{"formula": "Ca2SrBaO8", "sg": "C2/m", "xc": "r²SCAN", "average distance d_avg from Sr to the 8 nearest atoms [angstrom]": 2.605, "average distance d_avg from Ba to the 8 nearest atoms [angstrom]": 2.686}